Calculated properties

Compound; Case; Theory; Result
(100) silicon with a 2×1 dimer reconstruction and every dimer atom singly Cl-terminated; "etch step (*O)2(*SiCl)SiCl + HCl(g) → (*O)(*SiCl)SiCl2 + *OH (HCl breaking the Si-O back bond; O inserted in two of its back bonds), A_cell = 1.18 nm²"; r²SCAN+rVV10; "change in zero-point energy from the adsorbed reactant to the transition state -0.04 eV; change in zero-point energy from the separated reactants to the transition state -0.03 eV; ΔZPE_ads (before reaction) 0.01 eV; ZPE correction to the reaction energy (separated reactants → product) 0.13 eV"
hydroxylated (101) surface of α-cristobalite SiO2 with 4.9 single silanol groups nm⁻²; etch step (*O)3Si(OH) + HF(g) → (*O)2SiF(OH) + *OH (HF breaking the Si-O back bond, with a neighbouring group of the surface as the proton's relay), 1.63 nm² slab cell; r²SCAN+rVV10; "ZPVE correction to the activation barrier from the adsorbed state -0.04 eV; zero-point vibrational energy correction to the TS energy, with separated reactants as the zero of energy 0.05 eV; zero-point vibrational energy correction to the adsorption energy before reaction 0.09 eV; zero-point energy correction to the reaction energy, from separated reactants to product 0.09 eV"